second intermediate in the aqueous cleavage of the Zr-N bond of ZrF3-NH2 (a cluster model of the oxidised surface of a nitride of Zr) by H2O2 (keeping its O-O bond), 3 further explicit waters, etchant at 1 mol/L, a path on which the metal first binds the new group; at this point: with the bond whole and a new group other than water on the metal by B3LYP-D4/C-PCM -> Zr-N distance (bond to the leaving group) 2.383 Å